Calculated properties

intermetallic NbMnBe₂ (R-3m, rhombohedral) by PBEsol -> largest atomic moment 1.60 μB, magnetisation 0.00 T, size of the spin polarisation at Fermi level 0.00 %, lead of parallel spins over the best other order -16 meV per magnetic atom
pyrochlore Mn₂Sc₂O₇ by HSE06 -> largest atomic moment 2.63 μB, magnetisation 0.64 T, lead of parallel spins over the best other order 6 meV per magnetic atom
Sr₅V₆O₁₈ (strontium vanadium oxide) (Pc, monoclinic) by r²SCAN -> largest atomic moment 1.06 μB, magnetisation 0.00 T, lead of parallel spins over the best other order -9 meV per magnetic atom
Mo19O49 (P1) by r²SCAN+U -> largest atomic moment 1.60 μB, magnetisation 0.00 T, lead of parallel spins over the best other order -16 meV per magnetic atom
Sr₂CoSe₄ (strontium cobalt selenide) (Pc, monoclinic) by r²SCAN -> largest atomic moment 2.24 μB, magnetisation 0.05 T, size of the spin polarisation at Fermi level 100 %, lead of parallel spins over the best other order -16 meV per magnetic atom
Ti2VGa (Cmcm) by r²SCAN -> largest atomic moment 1.84 μB, magnetisation 0.34 T, size of the spin polarisation at Fermi level 52 %, lead of parallel spins over the best other order 25 meV per magnetic atom
La₂CuSiN₄ (P1, triclinic) by r²SCAN -> largest atomic moment 0.18 μB, magnetisation 0.00 T, size of the spin polarisation at Fermi level 0.00 %
Mo2FeAl8 (C2/m) by r²SCAN -> largest atomic moment 2.16 μB, magnetisation 0.00 T, size of the spin polarisation at Fermi level 0.00 %, lead of parallel spins over the best other order -11 meV per magnetic atom